DFT results

We ran DFT-r2SCAN on Cr hopping between interstitial positions in wurtzite aluminum nitride (q=+3, unpaired electrons: 3) (remark: this method missed its lab check) and found that its hopping barrier within the (0 0 1) plane is 2.41 eV.
We ran DFT-HSE06 on Ar hopping between interstitial positions in rhombohedral lithium tantalate (R3c) (q=0) and found that its E<sub>mig</sub> for 3D diffusion is 2.49 eV.
We ran DFT-HSE06 on Li migration by the interstitial mechanism in InGaAs2 (ordered zinc-blende, charge +1) and found that its hopping barrier within the (0 0 1) plane is 0.52 eV.
We ran DFT-r2SCAN on K migration by the interstitial mechanism in La2O3 (P-3m1) (hexagonal, charge +1) and found that its barrier to migration along the (0 0 1) plane is 1.17 eV and its three-dimensional diffusion barrier (upper limit) is 2.75 eV.